Computed values

Crystal & System & Theory & Remark & Result \\
\hline
clean Ru(0001) & reaction [C6H6N]* + Ru(dmbd)(CO)3 → [C6H6N]Ru(dmbd)(CO)2* + CO (Ru(dmbd)(CO)3 = tricarbonyl(2,3-dimethylbutadiene)ruthenium) at a full inhibitor layer of aniline (bound by aniline → C6H6N* + ½ H2; 1.9 per nm²), surface cell area 1.57 nm² & rev-vdW-DF2//r²SCAN+rVV10 & not checked against measurements; from a constrained structure, not a true saddle & energy of the transition state with respect to the separated reactants -0.11 eV; energy barrier with respect to the adsorbed state 0.60 eV \\
α-cristobalite SiO$_2$(101) with 4.9 Q3 silanols (single Si-OH) per nm² & reaction O-Sn(NMe2)3* + H → O-Sn(NMe2)2* + HNMe2 (ligand's removal by a hydrogen atom; following O-H* + Sn(NMe2)4 → O-Sn(NMe2)3* + HNMe2; the grafted Sn is bonded to one O of the surface), 1.63 nm² supercell & r²SCAN+rVV10 & not checked against measurements; a barrierless path may exist; a lower path may exist & E$_{TS}$ − E(separated reactants) -0.16 eV; barrier for the back reaction of the adsorbed products 2.55 eV \\
clean W(110) & reaction HfCl4 → HfCl3* + Cl* at a full inhibitor layer of methanethiol (bound by MeSH → CH3S* + ½ H2; 8.1 per nm²), surface cell area 1.48 nm² & r²SCAN+rVV10 & not checked against measurements; other bonds change too; the inhibitors move aside, over an unknown barrier & energy of the transition state with respect to the separated reactants -0.82 eV; inhibitor-induced shift in transition-state energy (inhibited minus uninhibited surface, each at its best site) 2.20 eV \\
β-phase Si$_3$N$_4$(0001) covered by 6.0 OH and 6.0 NH per nm² & reaction O-H* + MoCl5 → O-MoCl4* + HCl, surface cell area 1.50 nm² & HSE06-D3(BJ)//r²SCAN+rVV10 & r2SCAN+rVV10 missed its lab check on barriers; a higher saddle may lie on the way; the slab has a lower form & energy of the transition state with respect to the separated reactants 0.02 eV \\
non-crystalline Al$_2$O$_3$ with 7.2 surface OH groups per square nanometer & reaction Mo(MeCp)(CO)2(NO) → Mo(MeCp)(CO)(NO)* + CO (Mo(MeCp)(CO)2(NO) = dicarbonyl(methylcyclopentadienyl)(nitrosyl)molybdenum) at a full inhibitor layer of aniline (bound by aniline + OH* → C6H6N* + H2O; 4.5 per nm²), surface cell area 1.11 nm² & r²SCAN+rVV10 & not checked against measurements; a structure isn't fully relaxed; a surface atom is drawn up, over an unknown barrier; from a constrained structure, not a true saddle; one patch of a glass that a learned potential made; the slab has a lower form & energy of the transition state with respect to the separated reactants 5.62 eV; energy barrier with respect to the adsorbed state 6.21 eV; inhibitor-induced shift in transition-state energy (inhibited minus uninhibited surface, each at its best site) 5.51 eV \\
TiN(111) covered by a complete O layer continuing the N sublattice, with H on one third of the O atoms & reaction O-[C5H13O2Si]* + MoO2Cl2 → O-MoO2Cl* + [C5H13O2Si]Cl at a full inhibitor layer of trimethoxy(propyl)silane (bound by Si(nPr)(OMe)3 + H* → SiC5H13O2* + CH4O; 1.8 per nm²), surface cell area 1.62 nm² & r²SCAN+rVV10 & not checked against measurements; a surface atom is drawn up, over an unknown barrier; from a constrained structure, not a true saddle; other bonds change too & energy of the transition state with respect to the separated reactants 0.04 eV \\